Computed values

ωB97X-D3(BJ) run on gaseous AlH(NHMe), name: hydrido(methylamido)aluminium finished: Al Hirshfeld charge = 0.34 e, Hirshfeld charge q of the H atom bonded only to the central Al = -0.15 e, Hirshfeld charge on the methylamido ligand = -0.18 e, Hirshfeld spin density on Al = 0.83, Hirshfeld spin density on the terminal H of the central Al atom = 0.10, Hirshfeld spin population on the methylamido ligand = 0.06
ωB97X-D3(BJ) run on gaseous AlCl(NH3), name: amminechloroaluminium finished: Al Hirshfeld charge = 0.09 e, Cl Hirshfeld charge = -0.33 e, stockholder (Hirshfeld) charge on the ammine group = 0.24 e
ωB97X-D3(BJ) run on gaseous AlH2(NHMe)⁻, doublet, anion of: dihydrido(methylamido)aluminium (remark: the ion is at best metastable) finished: Al Hirshfeld charge = -0.13 e, stockholder (Hirshfeld) charge on each H atom attached solely to the central Al = -0.24 e, Hirshfeld charge on the methylamido ligand = -0.40 e, Hirshfeld spin density on Al = 0.80, Hirshfeld spin population per terminal H on the central Al = 0.05, Hirshfeld spin population on the methylamido ligand = 0.11
ωB97X-D3(BJ) run on gaseous AlF3(NHMe2), name: (dimethylamine)trifluoroaluminium finished: Al Hirshfeld charge = 0.57 e, Hirshfeld atomic charge of each F = -0.32 e, Hirshfeld charge on the dimethylamine ligand = 0.39 e
ωB97X-D3(BJ) run on gaseous AlMe2(Me-amd), name: (N,N'-dimethylacetamidinato)dimethylaluminium finished: Al Hirshfeld charge = 0.49 e, Hirshfeld fragment charge per coordinated methyl group = -0.23 e, Hirshfeld charge on the N,N'-dimethylacetamidinato ligand = -0.04 e
ωB97X-D3(BJ) run on gaseous Al(SH)2⁺, singlet, cation of: bis(sulfanyl)aluminium finished: Al Hirshfeld charge = 0.80 e, stockholder (Hirshfeld) charge on each SH fragment = 0.10 e
ωB97X-D3(BJ) run on gaseous AlMe2(dmae)⁺, doublet, cation of: (2-dimethylaminoethoxo)dimethylaluminium finished: Al Hirshfeld charge = 0.57 e, least positive partial charge on a single methyl ligand from Hirshfeld population analysis = -0.07 e, most positive Hirshfeld ligand charge q(CH3) = 0.24 e, Hirshfeld charge on the 2-dimethylaminoethoxo ligand = 0.26 e, Hirshfeld spin density on Al = 0.11, minimum stockholder (Hirshfeld) spin population summed over the atoms of one methyl ligand = 0.09
ωB97X-D3(BJ) run on gaseous AlH2Br, name: bromodihydridoaluminium finished: Al Hirshfeld charge = 0.49 e, Hirshfeld atomic charge of each H = -0.15 e, Br Hirshfeld charge = -0.19 e
ωB97X-D3(BJ) run on gaseous AlFI2, name: fluorodiiodoaluminium finished: Al Hirshfeld charge = 0.50 e, F Hirshfeld charge = -0.29 e, Hirshfeld atomic charge of each I = -0.10 e
ωB97X-D3(BJ) run on gaseous AlMe2(vinyl), name: dimethyl(vinyl)aluminium finished: Al Hirshfeld charge = 0.58 e, Hirshfeld fragment charge per coordinated methyl group = -0.19 e, Hirshfeld (stockholder) charge on the ethenyl ligand = -0.19 e
ωB97X-D3(BJ) run on gaseous AlMe2(NEtMe)⁺, doublet, cation of: (ethylmethylamido)dimethylaluminium finished: Al Hirshfeld charge = 0.64 e, Hirshfeld fragment charge per coordinated methyl group = -0.10 e, net Hirshfeld charge on the ethylmethylamide ligand = 0.55 e, Hirshfeld spin density on Al = 0.03, Hirshfeld ρs per Me ligand = 0.02, Hirshfeld spin population of the ethylmethylamido group = 0.93
ωB97X-D3(BJ) run on gaseous Al(OH2)⁺, singlet, cation of: aquaaluminium finished: Al Hirshfeld charge = 0.67 e, Hirshfeld charge on the aqua ligand = 0.33 e